First-principles data

r2SCAN+rVV10 gives ZrO₂ with the monoclinic P21/c structure, Sr acceptors on 3.12% of the cation sublattice, O-site vacancies (1.56%) providing charge compensation (epitaxially strained to the (111) plane of the polar phase at +3% biaxial strain, in its own lowest-energy orientation, single Zr₃₁SrO₆₃ SQS) a Born effective charge Z* of Sr (average) of 2.69 e, a Born effective charge Z* of Zr (average) of 5.29 e and a Born effective charge Z* of O (average) of -2.64 e.
r2SCAN+rVV10 predicts that HfO₂ with the monoclinic P21/c structure, Sr acceptors on 3.12% of the cation sublattice, O-site vacancies (1.56%) providing charge compensation (epitaxially strained to the (001) plane of the polar phase at +2% biaxial strain, in its own lowest-energy orientation, single Hf₃₁SrO₆₃ SQS) has a Born effective charge Z* of Sr (average) of 2.68 e, a Born effective charge Z* of Hf (average) of 5.11 e and a Born effective charge Z* of O (average) of -2.56 e.
r2SCAN+rVV10 predicts that monoclinic (P21/c) Hf0.5Zr0.5O2 with Sr on 3.12% of the cation sites and compensating vacancies on 1.56% of the O sites (clamped to the polar phase's (111) plane at -1% biaxial strain, in its own lowest orientation, one quasi-random Zr16Hf15SrO63 cell) (remark: the monoclinic phase is strongly distorted) has a Born effective charge Z* of Sr (average) of 2.67 e, a Born effective charge Z* of Hf (average) of 5.19 e, a Born effective charge Z* of Zr (average) of 5.27 e and a Born effective charge Z* of O (average) of -2.62 e.